DFT results

## SiOₓ glass (x = 1.5, simulated as Si44O66), reaction Si-Si + H2 → Si-H + H-Si of one molecule with one Si-Si bond, at one 2.36 Å bond picked for a low transition state, with the attacked Si bonded to 2 O and 2 Si, and the leaving Si to 2 O and 2 Si at angles of 97°, 115° and 117° to the bond, with the molecule beside it, before it reacts
r2SCAN+rVV10 results
remark: the glass is a bond-switching model
internuclear distance r(Si–Si), attacked atom to leaving atom: 2.37 Å
distance from the molecule-derived attacking H to the attacked Si site: 2.63 Å
d(H_attacking–H_transferred): 0.75 Å
distance between the leaving Si and the transferred H: 2.88 Å